A Ga atom (bonded to 4 O; 2.91 Å from the defect) at an O vacancy holding one H (charge -1; as H on metal; the missing O was bonded to 1 In, 1 Ga and 2 Zn; nearest metals Ga at 1.5 Å, Zn at 1.9 Å, Zn at 2.6 Å, In at 2.7 Å and Ga at 3.6 Å) in amorphous In-Ga-Zn oxide (In:Ga:Zn = 1:3:2) was studied in LAK on r2SCAN geometries (remark: such values missed their lab check; a learned potential made the glass; it may ionize in a larger cell; metals trap two of the electrons, and in HSE06 such forms are almost never as stable as charge +1), where its gallium-71 quadrupolar coupling C_Q equals 15.2 MHz.

the elementary step CHOH* → COH* + H* at the Al/Ni-terminated (110) surface of NiAl was studied in optB88-vdW//rev-vdW-DF2 (remark: not checked against measurements), where its reaction energy E_rxn, non-interacting separate adsorbates equals 0.11 eV.

the gas-phase reaction SiI3OC(CH3)(CHC(CH3)(O)) → CH3CCC(CH3)O + SiI3OH was studied in CCSD(T)//PBE0-D3(BJ) (remark: the same calculation in ωB97M-V missed its lab check on main-group barriers), where its activation enthalpy ΔH‡ at 298 K, one step equals 306.2 kJ/mol.

Within optB88-vdW//rev-vdW-DF2, the reaction Mo(CO)6* → Mo(CO)5* + CO* on Si-terminated tetragonal MoSi2(112) precovered with 2.4 Cl per nm² (surface cell area 1.65 nm²) (remark: the same calculation in rev-vdW-DF2 missed its lab check on clean surfaces' barriers; it binds differently on the clean surface; the clean surface's cell may differ in width) is found to have a transition-state destabilisation relative to the clean surface, both energies referenced to the gas (positive = less stable) of 0.07 eV.

gallium-doped tetragonal Hf0.5Zr0.5O2 (space group P42/nmc) with Ga on 6.25% of its cation sites and compensating vacancies on 1.56% of its O sites (film constrained in plane to the (001) net of the polar phase, biaxially strained by -2%, own lowest-energy orientation, alloy modeled by one Hf15Zr15Ga2O63 SQS) was studied in HSE06 on r2SCAN+rVV10 geometries (remark: the same calculation in r2SCAN+rVV10 missed its lab check; the tetragonal cell is distorted, and is tetragonal only on average), where its energy relative to the polar orthorhombic Pca2_1 film equals 1.0 meV per formula unit.

An N atom (bonded to 2 C and Si, and to Cu of the surface; one of 2 alike) of intact adsorbed SiMe2(NMe2)2 on adsorbate-free Cu(111) (at a coverage of 1.14/nm²) was studied in PBEsol ΔSCF on r2SCAN+rVV10 geometries (remark: not checked against measurements; the hole is probably overscreened in this small cell), where its work-function-corrected N 1s BE shift (adsorbate-free surface Φ added) relative to N bonded to 2 C and Si in gas-phase Me2Si(NMe2)2 equals 0.57 eV.

An O atom (bonded to 1 In, 2 Ga and 1 Zn; 2.52 Å from the defect) at an O vacancy holding one H (charge +1; as H on metal; the missing O was bonded to 2 Ga and 1 Zn; nearest metals Ga at 1.8 Å, Zn at 1.9 Å, Ga at 2.6 Å, Ga at 2.7 Å and Ga at 3.7 Å) in amorphous indium gallium zinc oxide with an atomic ratio of In:Ga:Zn = 2:1:1 was studied in r2SCAN (remark: not checked against measurements; a learned potential made the glass; without the cell's charged background, about 0.2 eV higher per unit of positive charge; with the core hole its sign may differ), where its ΔE_B(O 1s, initial state) with respect to the pristine-film O average equals 0.43 eV and its initial-state oxygen 1s core-electron binding energy minus that of the same atom without the defect equals 0.07 eV.

the NCO⁺ + GeCl3 + 2e⁻ fragmentation channel of gas-phase GeCl3(NCO) under electron impact was studied in PBE0-D3(BJ)//ωB97X-D3(BJ) (remark: not checked against measurements), where its thermodynamic threshold energy at 0 K equals 15.52 eV.

Within transition-state theory on ωB97M-V//r2SCAN+rVV10, the reaction [C2H3O2]* + Hf(MeCp)2Me2 → Me* + [C2H3O2]Hf(MeCp)2Me (Hf(MeCp)2Me2 = dimethylbis(methylcyclopentadienyl)hafnium) at a full inhibitor layer of acetic acid (bound by AcOH + NH2* → C2H3O2* + NH3; 4.3 per nm²), less one molecule per cell, on a-Si3N4 with an areal density of 4.3 per nm² for NH2 and 4.3 per nm² for NH (in-plane cell area 1.16 nm², pressure of the gas 10 Pa) (remark: not checked against measurements; its edge-sharing tetrahedra may be unusually reactive; one patch of a glass that a learned potential made; the slab has a lower form; with estimated vibrations) is found to have an Arrhenius activation energy of the gaseous product's desorption step, 250 °C of 0.87 eV and a log10 k in s⁻¹ for the product desorption step at 250 °C of 10.9.

Within r2SCAN+rVV10, MoO2Cl2 adsorbed on a full inhibitor layer of 1,2,4-triazole (bound by triazole + OH* → C2H2N3* + H2O; 2.7 per nm²), less one molecule per cell, on amorphous Al2O3 with 7.2 OH/nm² (1.11 nm² supercell) (remark: one patch of a glass that a learned potential made; the slab has a lower form) is found to have a minimum interatomic distance between Cl of the adsorbed molecule and H of the substrate surface of 2.22 angstrom, a minimum interatomic distance between O of the adsorbed molecule and H of the substrate surface of 1.85 angstrom, a minimum interatomic distance between Mo of the adsorbed molecule and O of the substrate surface of 2.10 angstrom, a Δz of the precursor's Mo from the undisturbed layer's top heavy atom, positive above it of -0.8 angstrom and a net Bader charge of the adsorbed molecule of -0.16 e.

Within RPBE on r2SCAN geometries, Mo on W's site in WN (space group Pm-3m) (remark: not checked against measurements) is found to have a heat of solution of molybdenum (references: bulk Mo and bulk W) of -0.02 eV.

Y_As in monoclinic arsenic triselenide (at the 4e position coordinated by 3 Se atoms, mean bond length 2.42 Å, using elemental reservoirs) was studied in r2SCAN+rVV10 with HSE06 band edges (remark: not converged with the cell's size; not checked against measurements), where its defect formation energy at mid-gap equals -3.95 eV and its stable charge state q at midgap E_F equals 0.00 e.